HfZrO4 (HZO) in No. 7, fluorine–lanthanum defect pair (FO–LaHf), polar orthorhombic phase, Hf and Zr in alternate (001) planes, charge +1, spin 1/2, on the O site with 1 Hf and 2 Zr at a mean 2.11 Å, about C1 symmetry, nucleus: Zr with 7 O at 2.01 to 2.35 Å, 2.11 Å from the atom with the most spin | r2SCAN on HSE06 geometries (remark: a lower, rearranged state exists) | quadrupole interaction constant eQV_zz/h for zirconium-91 -15.8 MHz | N↑ − N↓ in the atom's Voronoi cell -0.011 electrons